{"compound": "rhombohedral LaAlO3", "method": "TASK", "median energy of the optical transitions [eV]": 10.83}
{"compound": "C3H5Cl5NNb", "space_group": "Pna21", "method": "PET-MAD-S 1.6+D3(BJ) (machine-learned potential)", "formation energy [eV/atom]": -0.69}